First-principles data

TlHS (space group P-1) was studied in B3LYP, where its computed bandgap equals 1.37 eV. Within HSE, YRuGa (space group P-6m2) is found to have a computed bandgap of 0.00 eV.